Simulation summary

compound; space group; method; volume [A^3/atom]
Al2Pb; I4/mmm; PBE+D3(BJ); 21.5